Compound, Space group, System, Theory, Remark, Result
InAlO₃, C2/m, -, GGA-PBE, doubtful: it includes the strain energy of another functional's geometry, formation energy -2.1 eV/atom
ScGaO₃, R3c, "point defect N_O, 16.7% N", GGA-PBEsol, -, total magnetic moment per cell 1 Bohr magnetons; maximum atom-resolved spin moment 0.584 Bohr magnetons
CuTi2S4, I41/amd, "Al substituting for Cu, 1 in 4", GGA-PBEsol, -, substitution energy -0.8 eV
Ga3Al2P3As2, R3m, -, PET-OMat-S (machine-learned potential), -, arithmetic mean of the Voigt and Reuss shear moduli 44.27 GPa; VRH-averaged elastic modulus E 110.0 GPa; elastic stiffness c11 137.2 GPa; elastic stiffness c12 42.23 GPa; elastic stiffness c13 32.95 GPa; elastic stiffness c33 148.6 GPa
Ga₂TeSe, P6₃mc, "2D slab, 2 layers", r2SCAN+D3(BJ), -, energy of cleavage 0.3 J m-2
NaBiSeTe, R3m, "(11-20) surface, 8.7 Å film", SevenNet-0 (machine-learned potential), -, surface energy 0.2 J m-2
TiMoS4, P-6m2, -, r²SCAN, -, average DOS within approximately ±0.4 eV of the Fermi level 0.166 states/eV per atom
PbBr₂ (lead(II) bromide), R3̄m, "2D slab, 1 layer", LDA, -, ionization potential 7.2 eV